Simulation summary

According to PBEsol + Landauer transport, interstitial C at the (211) twin boundary in θ-CuAl2 (boundary loaded with 1.36 solute atoms per nm²) (remark: the same calculation in r2SCAN missed its lab check on pure metals' clean boundaries; may include another fault beside the boundary; may not be converged) has a solute-induced increase in specific grain boundary resistance of 0.1 fΩ m², a resistance-area product of 0.967 fΩ m², a R̄ of 48.8 % and an area-normalized Landauer conductance of 0.5049 ×10¹⁵ S/m².